Calculations on Pm-3m RuAl(110) on C2/m As2Te3(001) with r²SCAN+rVV10 yield a shortest film–substrate distance of 2.31 angstrom and a dipole potential step across the interface of 0.717 eV.